Simulation summary

NMe2Pr adsorbed on hydroxylated α-Al2O3(0001), with 15.3 bridging OH per nm² (undissociated, 0.73 molecules/nm²) was studied in rev-vdW-DF2//r2SCAN+rVV10 (remark: not checked against measurements), where its electronic adsorption energy ΔE_ads, exothermic negative equals -0.73 eV.

Rh(211) with adsorbed HCN was studied in r2SCAN+rVV10//rev-vdW-DF2 (remark: the same calculation in rev-vdW-DF2 missed its lab check; the slab's lower magnetic state isn't used), where its adsorbate binding energy (negative = attractive) equals -2.55 eV and its ΔE_f (vs. CH4(g), NH3(g), H2(g)) equals 1.04 eV.

Within RPA+rSE@PBEsol//r2SCAN+rVV10, MeNH2 adsorbed on α-cristobalite SiO2(101) with 2.4 OSiMe3 and 2.4 OH per nm² (coverage 0.61 per nm², intact) (remark: not checked against measurements; distant slab atoms move, so it may depend on the cell's size; one of several forms of this termination) is found to have an electronic adsorption energy ΔE_ads, exothermic negative of -0.78 eV.

SiCl4 adsorbed on Ge(110), with one H on each top Ge atom (coverage 0.74 per nm², intact) was studied in HSE06-D3//r2SCAN+rVV10 (remark: not checked against measurements), where its electronic adsorption energy ΔE_ads, exothermic negative equals -0.43 eV.